Zn2GeSi2O8 (C2/m, No. 12), neutral silicon-on-zinc antisite, 39-atom cell by PBEsol+D3(BJ) => calculated widest gap near the Fermi level 1.928 eV, calculated gap between filled and empty levels 1.124 eV
Hf6CrSn2 (P-62m, No. 189) by GGA-PBEsol => density of states within about 0.4 eV of the Fermi level 0.865 states/eV per atom
Hf2PtSe4Te2, neutral platinum-on-selenium antisite (site 3 of 4) in a sheet, 27-atom cell by r2SCAN meta-GGA => electron affinity 4.9 eV
Ca2PtAs2 (C2/m), (110) surface, 7.9 Å film by r2SCAN+SOC (remark: doubtful: it includes the strain energy of another functional's geometry) => surface energy 1.0 J/m2
In2SnTeO8 (010) surface (Cmmm, No. 65), 10.5 Å film by HSE06 hybrid DFT => surface energy 0.5 J/m2
TaMn2B4 (010) surface (Immm, No. 71), 6.2 Å film by PBEsol+DMFT => largest lasting moment of a d shell in the paramagnet 2.869 μB, largest instantaneous moment of a d shell 3.189 μB
TaNbO5 (Cc, No. 9) by HSE06 hybrid DFT => lattice constant a 8.277 Å, lattice constant b 6.431 Å, lattice constant c 7.775 Å
Zr4FeAg (P4/mcc, No. 124) by PET-OMat-S (machine-learned potential) => volume 20 Å³/atom
UPb2 (100) surface (Cmmm, No. 65), 4.5 Å film by DFT-LDA => work function 4.1 eV
ScGaAl2N4 (Cmmm), Ge substituting for Ga, 1 in 4 by TPSS (remark: doubtful: it includes the strain energy of another functional's geometry) => substitution energy 2.2 eV
Rb4AuI2Cl (P2/m, No. 10), neutral iodine vacancy (site 2 of 2), 32-atom cell by MS-B86bl => net spin moment of the cell 1.002 μB, largest spin moment on one atom 0.008 μB
KSnBr3 (Cmcm), (100) surface, 4.3 Å film by HISS => calculated band gap 3.4 eV
double perovskite Sr2LuNbO6, neutral strontium vacancy, 40-atom cell by r2SCAN meta-GGA => calculated widest gap near the Fermi level 3.652 eV, calculated gap between filled and empty levels 0.000 eV
IrPd2Sn4 (R-3m), (10-11) surface, 10.8 Å film by rev-vdW-DF2 (remark: doubtful: it includes the strain energy of another functional's geometry) => surface energy 1.0 J/m2
Ag4Hg2SeSI4 (Cm, No. 8) by r2SCAN meta-GGA => density 6.194 g/cm³, mean distance to the nearest neighbour 2.621 Å, lattice constant a 7.604 Å, lattice constant b 14.05 Å, lattice constant c 7.282 Å, β of the conventional cell 90.09 °
Mg2Hg2SeTe3 (Pm, No. 6) by r2SCAN meta-GGA => mean distance from Hg to its 4 nearest neighbours 2.808 Å
CaYZn4 (100) surface (Immm, No. 71), 6.6 Å film by GGA-PBEsol => density of states within about 0.2 eV of the Fermi level 0.885 states/eV per atom
Zr2ZnAl (I4/mmm), (100) surface, 10.7 Å film by TASK => work function 3.5 eV
Mg12In3Ga (P4/mmm, No. 123), zinc dopant on a magnesium site (site 4 of 5), 1 in 48 by r2SCAN meta-GGA => lattice constant a 4.392 Å, lattice constant c 17.87 Å, mean distance from the doped site to its 12 nearest neighbours 3.090 Å, change in volume per atom -0.635 %
NbW2Mo (F-43m), (110) surface, 6.7 Å film by r2SCAN meta-GGA => mean distance to the nearest neighbour 2.699 Å, distance between the film's outermost nuclei 4.568 Å, shortest distance between two atoms 2.663 Å
Zn8SSe7 (P3m1), neutral Zn vacancy (site 1 of 8), 48-atom cell by SOGGA11 (remark: doubtful: the moment doesn't fit the electron count, so bands are partly filled on this k-mesh) => net spin moment of the cell 0.613 μB, largest spin moment on one atom 0.064 μB
TaRu3 (P6_3/mmc, No. 194), neutral tantalum vacancy, 24-atom cell by HSE06 hybrid DFT => density of states within about 0.4 eV of the Fermi level 0.845 states/eV per atom
MnCoGe (010) surface (Pnma, No. 62), 5.6 Å film by r2SCAN meta-GGA => mean distance to the nearest neighbour 2.422 Å, distance between the film's outermost nuclei 4.281 Å, shortest distance between two atoms 2.319 Å
Na2PdNiO4 (P2/m, No. 10) by PBEsol+DMFT => largest lasting moment of a d shell in the paramagnet 1.857 μB, largest instantaneous moment of a d shell 1.897 μB
Zr3Pd2Zn7 (C2/m), W substituting for Zr (15-fold site), 1 in 9 by r2SCAN+SOC => density of states within about 0.4 eV of the Fermi level 0.703 states/eV per atom
TiMo2 (I4/mmm, No. 139) by GGA-PBEsol => bulk modulus 211 GPa
TiNbRu2 (P4/mmm, No. 123) by r2SCAN meta-GGA => lattice constant a 3.070 Å, lattice constant c 12.78 Å
Tl5BiTe4 (010) surface (C2/m, No. 12), 9.0 Å film by HSE06 hybrid DFT => surface energy 0.2 J/m2
Fe5Pt2PdNi2 (110) surface (P4/mmm, No. 123), 7.4 Å film by HSE06 hybrid DFT => density of states within about 0.2 eV of the Fermi level 0.343 states/eV per atom, spin polarisation near the Fermi level -39.52 %, largest spin moment on one atom 3.555 μB
PdAu2 (11-20) surface (R-3m, No. 166), 5.7 Å film by r2SCAN meta-GGA => work function 5.1 eV
InAlAsSb (11-20) surface (R3m, No. 160), 10.8 Å film by r2SCAN+SOC (remark: doubtful: it includes the strain energy of another functional's geometry) => surface energy 0.5 J/m2
Cu6SnO8 (Fm-3m, No. 225), neutral oxygen interstitial, 30-atom cell by HSE06 hybrid DFT => density of states within about 0.4 eV of the Fermi level 0.354 states/eV per atom